Simulation summary

formula	space group	case	theory	remark	result
calcium lanthanum iridium oxide CaLa2IrO6	#148	-	vdW-DF-cx	-	net magnetization 0.10 μB/atom
Ba2ZrS2Te2	I4/mmm	-	PBEsol	-	bulk elastic modulus 50 GPa
SiBi3O7	C2221	-	MACE-MPA-0 (machine-learned potential)	-	ΔH_f -1.64 eV atom⁻¹
sodium indium chloride Na3InCl6	#146	-	HSE06	-	volume 25.5 Å³/atom
calcium palladium oxide Ca4PdO6	#167	-	LDA	doubtful: it includes the strain energy of another functional's geometry	ΔH_f -2.90 eV atom⁻¹
titanium tin nitride Ti2SnN	#194	-	PBEsol	-	volume 14.2 Å³/atom
Sr2Os4GeP3	Amm2	at 9 GPa	r2SCAN	-	mean density of states in a window of roughly ±0.2 eV centred on E_F 0.339 states/eV per atom
NbAsP	#13	-	r2SCAN	-	volume 17.1 Å³/atom
iron carbide Fe3C2	#63	-	r2SCAN	doubtful	volume 8.7 Å³/atom
cadmium zinc sulfide Cd4ZnS5	#160	+2.4% equibiaxial strain in (0001), other strain components zero	HSE06	-	computed lowest direct bandgap 2.124 eV
yttrium platinum arsenide YPt5As	#123	-	PBEsol	-	elastic tensor component C33 297.0 GPa; elastic tensor component C44 63.56 GPa; Poisson's ratio (Hill) 0.349; speed of sound (longitudinal, polycrystalline) 4.237 km/s; aggregate shear-wave velocity V_S 2.040 km/s; elastic Debye temperature θ_D 267.3 K
barium gallium selenide BaGa2Se4	#66	biaxial ε_∥ = +0.75%, (010) plane	r2SCAN	-	electron effective mass 0.39 m_e
zirconium aluminum nitride Zr4AlN5	#166	-	PBEsol	-	mean density of states in a window of roughly ±0.2 eV centred on E_F 0.236 states/eV per atom
Zn2Si2Bi3Sb	C2	-	PBEsol	-	ΔH_f 0.20 eV atom⁻¹
yttrium scandium oxide Y3ScO6	#148	-	MACE-MPA-0 (machine-learned potential)	-	bulk elastic modulus 140 GPa
θ-aluminum(III) oxide	-	+2.4% axial strain in the [100] direction	rigid-ion Morse (force field)	-	strain-induced change in total energy 2.357 meV atom⁻¹; stress along the uniaxial loading direction (positive for tension) 3.658 GPa